Calculated properties

Crystal  Symmetry  System  Method  Remark  Result
Ru  P6_3/mmc, #194  Ta_Ru at the unstable stacking fault along the 1/3[1-100] slip path on (0001)  PBEsol on r²SCAN geometries  not checked against measurements  segregation energy (on the site nearest the fault plane, negative if bound) -0.367 eV
SiC  P63mc  In on Si's site at the single Shockley stacking fault (4,2) on (0001), 6H polytype, Zhdanov numbers counted towards the Si face, charge -1  r2SCAN  not checked against measurements  segregation energy (on the site nearest the fault plane, negative if bound, from the side of the polar fault on which the guest's energy is lower) 0.020 eV; segregation energy (on the lowest site near the fault, negative if bound, from the side of the polar fault on which the guest's energy is lower) -0.044 eV
Cu  Fm-3m, #225  zirconium on a copper site at a coherent twin boundary (CTB) on (111)  r2SCAN  not checked against measurements  segregation energy (on the site nearest the fault plane, negative if bound) 0.006 eV; segregation energy (on the lowest site near the fault, negative if bound) -0.023 eV